At the ωB97X-D3(BJ) level, gaseous OsO2⁻ (doublet, anion of: osmium dioxide) shows a Hirshfeld charge on Os of -0.10 e, a Hirshfeld atomic charge of each O of -0.45 e, an integrated spin density on the Os atom (Hirshfeld partitioning) of 1.00 and a Hirshfeld atomic spin population of each O of 0.00.
At the r²SCAN+rVV10//rev-vdW-DF2 level, the elementary step CCOH* + * → CCO* + H* on Ir(211) (remark: the same calculation in rev-vdW-DF2 missed its lab check) shows an activation barrier relative to the adsorbed reactant of 1.18 eV.
According to ωB97M-V//r²SCAN+rVV10, (1,3-cyclohexadiene)(p-cymene)ruthenium adsorbed on β-Si3N4(0001) surface terminated with 6.0 OH nm⁻² and 6.0 NH nm⁻² (1.50 nm² of surface per supercell) (remark: not checked against measurements; the slab has a lower form) has a molecular adsorption energy (negative if bound) of -1.02 eV.
According to LAK on r²SCAN geometries, an O atom (bonded to 3 In and 1 Zn; to 2 In and 1 Zn without the defect; 2.98 Å from the defect) at interstitial H (charge +1; as a hydroxyl; nearest metals Zn at 2.5 Å, In at 2.6 Å, In at 2.7 Å, In at 3.1 Å and Ga at 3.2 Å) in amorphous In-Ga-Zn-O (In:Ga:Zn = 5:1:6) (remark: such values missed their lab check; a learned potential made the glass) has an electric quadrupole coupling constant C_Q of the O-17 nucleus of -1.89 MHz.
According to optB88-vdW//rev-vdW-DF2, the reaction Ru(chd)(CO)3* → Ru(cyclo[CH2CHCHCHCHCH])(CO)3* + H* on Ru(0001) precovered with 7.5 O per nm² (1.59 nm² cell, chd: 1,3-cyclohexadiene) (remark: the same calculation in rev-vdW-DF2 missed its lab check on clean surfaces' barriers) has an activation barrier relative to the adsorbed reactant of 1.21 eV, a TS energy vs. gas-phase reactant of -1.22 eV and a ΔETS relative to the clean surface (gas-phase reference for both) of 1.64 eV.
At the rev-vdW-DF2 level, CN(ads) on Rh(111) (remark: this method missed its lab check) shows a formation energy taking CH4(g), NH3(g) and H2(g) as reference states of 2.22 eV.
At the DFT (r2SCAN) level, an In atom (bonded to 4 O; 3.01 Å from the defect) at an O vacancy holding one H (charge -1; as H on metal; the missing O was bonded to 3 In; nearest metals In at 1.5 Å, In at 2.2 Å, Ga at 2.5 Å, In at 2.7 Å and In at 3.5 Å) in amorphous In-Ga-Zn-O (In:Ga:Zn = 3:1:2) (remark: not checked against measurements; a learned potential made the glass; it may ionize in a larger cell; metals trap two of the electrons, and in HSE06 such forms are almost never as stable as charge +1; includes a lasting rearrangement of the glass; without the cell's charged background, about 0.2 eV higher per unit of positive charge; with the core hole its sign may differ) shows an initial-state ΔBE(In 1s) vs. the In mean in the defect-free film of 0.17 eV and an initial-state In 1s core-level shift (CLS) from the same atom's binding energy in the pristine structure of 0.09 eV.
At the HSE06 ΔSCF on r²SCAN+rVV10 geometries level, an F atom (bonded to S; one of 4 alike) of intact adsorbed SF4 on clean (100) surface of silicon with p(2×2) ordering of buckled dimers (areal coverage of 0.85 per square nanometer) (remark: its lab check passed, but had no case like this; at best metastable, as a reacted form is lower) shows a F 1s core ionization energy (relative to the vacuum level of the surface with no adsorbate, calibrated using one experimental peak) of 689.60 eV.
According to ωB97X-D3(BJ), gaseous Rh(thd)(CO)2⁻ (doublet, anion of: dicarbonyl(2,2,6,6-tetramethyl-3,5-heptanedionato)rhodium) has an E_ZPE of 8.095 eV.
According to r²SCAN + Landauer transport, the fcc Cu(111)/HfN(001)/fcc Cu(111) junction with 4 atomic layers of rock-salt HfN (stack read upward, surface meshes matched 15:8:15 by count, imposed strain up to 1.8%, close-packed rows and the two electrodes each aligned) (remark: this method missed its lab check on sharp joins of pure metals; an idealized interface) has a specific resistance of 3.19 fΩ m², a ⟨R⟩, average electron reflection probability of 78.1 % and a G/A (Landauer) of 0.2445 ×10¹⁵ S/m².
At the harmonic transition-state theory on optB88-vdW//rev-vdW-DF2 level, the reaction Ni(tmeda)Cl2* + Si* → Ni(tmeda)Cl* + SiCl* on Ni-terminated δ-Ni2Si(100) (axes b < a < c) (tmeda: tetramethylethylenediamine) (remark: the same calculation in rev-vdW-DF2 missed its lab check on barriers; the surface itself rearranges) shows a log10 of the forward reaction rate per site in s⁻¹ at unit coverages and 200 °C of 5.0, a log10 of the forward reaction rate per site in s⁻¹ at unit coverages and 300 °C of 6.5, a log10 of the forward reaction rate per site in s⁻¹ at unit coverages and 400 °C of 7.5 and a log₁₀(k_−1/s⁻¹), reverse step, per site with θ = 1 for each reacting adsorbate, T = 300 °C of -3.4.
At the ωB97X-D3(BJ) level, the gas-phase reaction Hf(CH3)2Cp2 + Si(OH)(CH3)(OSiH3)2 → Hf(OSi(CH3)(OSiH3)2)(CH3)2Cp + CpH (second reactant: a molecular model of a silanol beside a methyl; surface modeled: a low-k organosilicate) shows a ΔS‡ (298 K, 1 bar, singlet path, vs. separated reactants) of -210.8 J/(mol K) and a ΔE_ZPE (singlet TS minus separated reactants) of -10.8 kJ mol⁻¹.
At the LAK on r²SCAN geometries level, an O atom (bonded to 1 In and 2 Ga; 2.58 Å from the defect) at interstitial H (charge +1; as a hydroxyl; nearest metals Ga at 2.4 Å, Ga at 2.7 Å, Zn at 2.7 Å, Ga at 2.8 Å and Ga at 3.2 Å) in amorphous InGaZnO4 (remark: such values missed their lab check; a learned potential made the glass; includes a lasting rearrangement of the glass) shows an electric quadrupole coupling constant C_Q of the O-17 nucleus of 4.45 MHz.
At the r²SCAN+rVV10 level, the reaction AlMe2(OiPr) → AlMe(OiPr)* + Me* (AlMe2(OiPr) = isopropoxodimethylaluminium) on Cu2O(100) with 5.6 bridging OH per nm² (a model of copper's native oxide) (1.43 nm² cell) (remark: not checked against measurements) shows an energy of the adsorbed products relative to the separated reactants, with surface annealing of -1.65 eV.
At the ωB97M-V//ωB97X-D3(BJ) level, the gas-phase dissociation V(O)Me2⁺ → V(O)Me + CH3⁺ (remark: not checked against measurements) shows an energy change on dissociation at 0 K of 4.02 eV.
According to HSE06 on r²SCAN geometries, a Zn atom (bonded to 4 O at 1.94 to 2.06 Å) (the higher in coupling of 2 such) in amorphous In-Zn mixed oxide with a molar In-to-Zn ratio of 1:5 (melt-quench model no. 2, without defects) (remark: such values missed their lab check; a learned potential made the glass) has a C_Q(⁶⁷Zn) of 19.8 MHz.